Task: estimate the r²SCAN result for Cd3Cu3P4 (P-42m) (at 4 GPa) (remark: doubtful).
Answer: DOS within ~0.2 eV of E_F 0.488 states/eV per atom

Task: estimate the GGA-PBEsol result for orthorhombic ordered Hf0.6Ti0.4N (Immm, No. 71).
Answer: DOS within ~0.2 eV of E_F 0.343 states/eV per atom

As measured, unstrained Pt3Mn (phase not stated) has an ordered moment of 3.6 μB (for Mn, 77 K, atomically ordered).
Q: What does GGA-PBE give for cubic Pt3Mn (Pm-3m, No. 221) (with the lattice vectors of MnCo3)?
A: The DOS within ~0.2 eV of E_F is 0.890 states/eV per atom, the DOS spin polarization near E_F is 23.74 % and the largest on-site spin moment is 2.678 μB.

Task: estimate the PBE+D3(BJ) result for orthorhombic Ga2Tl2P2SbAs (Pmm2, No. 25).
Answer: DOS within ~0.2 eV of E_F 0.079 states/eV per atom

Task: estimate the revTPSS result for cubic AlRuNbTi (F-43m, No. 216) (at 2.5 GPa).
Answer: DOS within ~0.2 eV of E_F 1.263 states/eV per atom and average Fermi velocity 2.532 10⁵ m/s

Task: estimate the GGA-PBEsol result for trigonal NiCoSe2 (P-3m1, No. 164).
Answer: DOS within ~0.2 eV of E_F 0.850 states/eV per atom and average Fermi velocity 3.278 10⁵ m/s

Q: What does GGA-PBEsol give for hexagonal SnMn3 (P63/mmc, No. 194) ((0001) biaxial strain, ε_∥ = +1.6%, ε_⊥ = 0) (remark: doubtful)?
A: The DOS within ~0.2 eV of E_F is 0.972 states/eV per atom and the DOS spin polarization near E_F is 10.48 %.

Task: estimate the GGA-PBEsol result for trigonal In3NSb2 (P3m1, No. 156).
Answer: DOS within ~0.2 eV of E_F 0.266 states/eV per atom

Q: What does LDA (VWN) give for monoclinic Ni2Pd2SiGe3 (Pm, No. 6) (biaxially strained by -3% in the (001) plane)?
A: The DOS within ~0.2 eV of E_F is 0.361 states/eV per atom.

Q: What does GGA-PBE give for trigonal PbSi3 (P-3m1, No. 164) (with the lattice vectors of SnSi3)?
A: The DOS within ~0.2 eV of E_F is 0.145 states/eV per atom.

Q: What does r²SCAN give for orthorhombic NbTaTiN3 (Imm2, No. 44) (+1% [010] uniaxial strain)?
A: The DOS within ~0.2 eV of E_F is 0.388 states/eV per atom, the E(ε) − E(0) is 1.951 meV per atom and the tension-positive uniaxial stress is 5.964 GPa.

Task: estimate the r²SCAN result for tetragonal TiBaGe (P4/nmm, No. 129) ((001) biaxial strain, ε_∥ = +1.6%, ε_⊥ = 0).
Answer: DOS within ~0.2 eV of E_F 1.189 states/eV per atom, E(ε) − E(0) 3.903 meV per atom and average of the two in-plane principal stresses (tension taken as positive) 1.286 GPa

Task: estimate the WC result for orthorhombic Pt2Ir (Immm, No. 71) (biaxially strained by +3% in the (001) plane) (remark: doubtful: the average over energy may be far from the value at the Fermi level itself, and can even change the other way).
Answer: DOS within ~0.2 eV of E_F 1.774 states/eV per atom

Task: estimate the PW91 result for Ti2AlN (P63/mmc) (-1.6% biaxial strain in the (0001) plane).
Answer: DOS within ~0.2 eV of E_F 0.467 states/eV per atom

Task: estimate the GGA-PBE result for an ultrathin sheet of ordered CdTe0.5Se0.5.
Answer: DOS within ~0.2 eV of E_F 0.230 states/eV per atom

Task: estimate the DFT-LDA result for monoclinic Sn2Cu3Ni3 (Pm, No. 6) (at 10 GPa).
Answer: DOS within ~0.2 eV of E_F 0.448 states/eV per atom

Task: estimate the GGA-PBEsol result for rhombohedral Sn2NaAs2 (R-3m, No. 166) (at 2 GPa).
Answer: DOS within ~0.2 eV of E_F 0.314 states/eV per atom

Task: estimate the GGA-PBE result for rhombohedral CoIr (R-3m, No. 166) (+1.6% [11-20] uniaxial strain) (remark: not the ground state).
Answer: DOS within ~0.2 eV of E_F 1.428 states/eV per atom, average Fermi velocity 3.818 10⁵ m/s, DOS spin polarization near E_F -14.11 %, largest on-site spin moment 1.541 μB, E(ε) − E(0) 4.090 meV per atom and tension-positive uniaxial stress 6.311 GPa

Task: estimate the GGA-PBEsol result for orthorhombic CuAgCd (Imma, No. 74) (biaxially strained by +2% in the (010) plane).
Answer: DOS within ~0.2 eV of E_F 0.354 states/eV per atom, E(ε) − E(0) 4.088 meV per atom and average of the two in-plane principal stresses (tension taken as positive) 2.024 GPa

Q: What does GGA-PBE give for tetragonal Ga3Nb (I4/mmm, No. 139)?
A: The DOS within ~0.2 eV of E_F is 0.162 states/eV per atom, the average Fermi velocity is 3.384 10⁵ m/s, the unscreened plasma frequency along c is 2.323 eV, the ρ_0λ averaged over transport directions is 47.44 10⁻¹⁶ Ω m² and the ρλ figure of merit for c-axis transport is 37.11 10⁻¹⁶ Ω m².

Q: What does DFT-LDA give for hexagonal In7Li (P-6m2, No. 187) (with the lattice vectors of LiMg7)?
A: The DOS within ~0.2 eV of E_F is 0.396 states/eV per atom.

Q: What does GGA-PBEsol give for WTiO4 (Cmmm) (+0.8% uniaxial strain along [010])?
A: The DOS within ~0.2 eV of E_F is 0.585 states/eV per atom, the E(ε) − E(0) is 0.839 meV per atom and the tension-positive uniaxial stress is 3.342 GPa.

Task: estimate the r²SCAN result for hexagonal ZrB2 (zirconium diboride) (P6/mmm, No. 191) (with the lattice vectors of TaB2).
Answer: DOS within ~0.2 eV of E_F 0.096 states/eV per atom

Task: estimate the GGA-PBE result for rhombohedral WLaP3 (R-3c, No. 167) (remark: doubtful).
Answer: DOS within ~0.2 eV of E_F 0.368 states/eV per atom

Q: What does LAK give for PbCdSSe (P4/mmm)?
A: The DOS within ~0.2 eV of E_F is 0.086 states/eV per atom.

Task: estimate the r²SCAN+rVV10 result for cubic NbP (niobium phosphide) (Fm-3m, No. 225) (remark: doubtful).
Answer: DOS within ~0.2 eV of E_F 0.696 states/eV per atom and average Fermi velocity 7.282 10⁵ m/s

Q: What does GGA-PBE give for NaCl-type holmium arsenide (biaxially strained by -3% in the (110) plane) (remark: not the ground state; doubtful)?
A: The DOS within ~0.2 eV of E_F is 8.389 states/eV per atom and the DOS spin polarization near E_F is -97.24 %.

Task: estimate the r²SCAN+rVV10 result for orthorhombic Al4Cu2NiPt (Pmmm, No. 47) ((001) biaxial strain, ε_∥ = -3%, ε_⊥ = 0).
Answer: DOS within ~0.2 eV of E_F 0.225 states/eV per atom

Q: What does DFT-LDA give for CaF2-type In2Pt?
A: The DOS within ~0.2 eV of E_F is 0.403 states/eV per atom and the average Fermi velocity is 10.73 10⁵ m/s.

Task: estimate the PBEsol+D3(BJ) result for SnCuO2 (Pm) (remark: doubtful).
Answer: DOS within ~0.2 eV of E_F 0.264 states/eV per atom

Q: What does GGA-PBEsol give for In2SbBi (P21/m) (+0.8% biaxial strain in the (001) plane)?
A: The DOS within ~0.2 eV of E_F is 0.267 states/eV per atom and the average of the two in-plane principal stresses (tension taken as positive) is 0.438 GPa.

Q: What does revPBE give for tetragonal ZnCoFe2 (P4/mmm, No. 123) (with the lattice vectors of Fe2CoAl)?
A: The DOS within ~0.2 eV of E_F is 0.562 states/eV per atom, the average Fermi velocity is 3.412 10⁵ m/s, the DOS spin polarization near E_F is -51.23 % and the largest on-site spin moment is 2.571 μB.